Calculated properties

aqueous cleavage of the Si-O bond of Si(OH)-O at a bridgehead of the cage Si(OSiH2O)3SiH (a cluster model of SiO2) by HF, 3 further explicit waters, etchant at 1 mol/L, associative path by ωB97M-V/SMD//B3LYP-D4 (remark: this method missed its lab check) => Gibbs energy barrier at 25 °C (largest rise from the reactants or any minimum reached first) 57.1 kJ/mol, log10 of the Eyring rate per bond in s⁻¹ (25 °C, 1 mol/L of etchant) 2.8, log10 of the second-order Eyring rate constant per bond in L mol⁻¹ s⁻¹ (25 °C, dilute limit) 2.8
GaCl₂(H₂O)-SbH₂ + H₂O₂ reaction in water (Ga–Sb bond oxidation, cluster model of GaSb), 3 further explicit waters, etchant at 1 mol/L, an alternative to the lowest path found, one-step oxidation by ωB97M-V/SMD//B3LYP-D4 (remark: this method missed its lab check; probably too high, as this functional overestimates saddles with a long O-O bond; the metal has fewer neighbors than in many solids, so may react far more easily than its film; the metal may hold too few waters; ωB97M-V's barriers on metals are below measured ones) => Gibbs energy barrier at 25 °C (largest rise from the reactants or any minimum reached first) 115.8 kJ/mol